{"compound": "LuSe₂", "space_group": "Pmmn", "method": "r²SCAN", "atomic volume [A^3/atom]": 21.9}
{"compound": "AlBaAsPO₈", "space_group": "P3m1", "method": "AM05", "theoretical E_gap [eV]": 0.00}
{"compound": "LaZrNbO6", "space_group": "P-31c", "system": "on the lattice of LaTiNbO6", "method": "HSE", "Debye temperature Θ_D from the average sound velocity [K]": 444.3}
{"compound": "IrIn2BiO8", "space_group": "Cmmm", "system": "-0.8% biaxial strain in the (001) plane", "method": "SevenNet-l3i5 (machine-learned potential)", "strain energy per atom [meV per atom]": 1.310, "average in-plane stress (tensile positive) [GPa]": -2.008}
{"compound": "SrMoWS6", "space_group": "C2/m", "method": "PBEsol+DMFT", "highest long-lived on-site d-electron moment in the paramagnetic (PM) phase [μ_B]": 0.000, "maximum equal-time d-shell moment [μ_B]": 1.716}
{"compound": "AlPSnS", "space_group": "P3m1", "method": "rSCAN", "m_e* [m_0]": 0.54}
{"compound": "C12H6Se6", "space_group": "C2/c", "system": "at 8 GPa", "method": "PET-OMat-S+D3(BJ) (machine-learned potential)", "lowest zone-centre optic mode frequency (negative when imaginary) [cm⁻¹]": 65.85}
{"compound": "B₂AsBi", "space_group": "R3m", "system": "on the lattice of B2AsSb", "method": "PET-MAD-S 1.6 (machine-learned potential)", "C44 [GPa]": 81.00, "Poisson's ratio (Voigt–Reuss–Hill average)": 0.233, "speed of sound (longitudinal, polycrystalline) [km/s]": 5.755, "polycrystalline transverse sound velocity [km/s]": 3.393, "Debye temperature Θ_D from the average sound velocity [K]": 445.3}
{"compound": "wurtzite magnesium selenide", "space_group": "P6₃mc", "system": "-1.5% uniaxial strain along [1-100]", "method": "GGA-PBEsol", "static relative permittivity": 7.2}
{"compound": "Fe₇Co", "space_group": "Fm-3m", "method": "HISS", "remark": "doubtful: the cell is unstable against strain in DFT", "C11 [GPa]": -93.81, "C12 [GPa]": 133.8, "C44 [GPa]": -420.7}
{"compound": "rhombohedral lanthanum aluminate", "system": "+3.6% shear strain between [1-100] and [11-20]", "method": "HSE", "theoretical E_gap [eV]": 5.15, "experiment": "unstrained LaAlO3 (perovskite, R-3c): band gap 5.6 eV"}
{"compound": "Zn8AlGa", "space_group": "C2/m", "system": "-1% biaxial strain in the (001) plane", "method": "r2SCAN+D4", "atomic volume [A^3/atom]": 14.5}
{"compound": "Sn₂NiCo", "space_group": "P2₁/m", "method": "DFT-LDA", "mean density of states in a window of roughly ±0.2 eV centred on E_F [states/eV per atom]": 0.659}
{"compound": "Ir₃Ta", "space_group": "R-3m", "method": "r²SCAN", "E_f [eV/atom]": -0.74}
{"compound": "NaUSe4", "space_group": "R-3m", "method": "GGA-PBEsol", "mean density of states in a window of roughly ±0.2 eV centred on E_F [states/eV per atom]": 1.064}
{"compound": "CuGdGe", "space_group": "P6₃/mmc", "method": "GGA-PBEsol", "mean density of states in a window of roughly ±0.2 eV centred on E_F [states/eV per atom]": 0.271, "spin polarisation near the Fermi level [%]": 52.14, "max. atomic spin moment m_s [μ_B]": 6.803}
{"compound": "Ca₂CdPBi", "space_group": "Cmc2₁", "method": "AM05", "remark": "doubtful: the gap is so narrow that the bands may be crossed or inverted", "theoretical minimum direct energy gap [eV]": 0.141}
{"compound": "pentacopper silicide", "space_group": "C2/m", "method": "r²SCAN", "mean Si-site bond distance (CN = 12) [Å]": 2.532}
{"compound": "Ni12AlP3", "space_group": "P4/mmm", "system": "+1.6% biaxial strain in the (100) plane, other dimensions held", "method": "HSE", "theoretical E_gap [eV]": 0.00}
{"compound": "GdCd₂", "space_group": "Fd-3m", "method": "rSCAN", "mean density of states in a window of roughly ±0.2 eV centred on E_F [states/eV per atom]": 0.911, "spin polarisation near the Fermi level [%]": 41.62, "max. atomic spin moment m_s [μ_B]": 7.003}
{"compound": "C₂₀H₁₄F₄O₄", "space_group": "P-1", "system": "at 2 GPa", "method": "rVV10", "lowest zone-centre optic mode frequency (negative when imaginary) [cm⁻¹]": 43.72}
{"compound": "AlInPt₆", "space_group": "P4/mmm", "method": "r²SCAN", "E_f [eV/atom]": -0.58}
{"compound": "Ag3P11", "space_group": "Cm", "system": "-2% biaxial strain in the (100) plane", "method": "r²SCAN", "strain perpendicular to the (100) plane [%]": 1.100}
{"compound": "B₅PAs₃Sb", "space_group": "R3m", "method": "GFN1-xTB (tight binding)", "atomic volume [A^3/atom]": 13.5}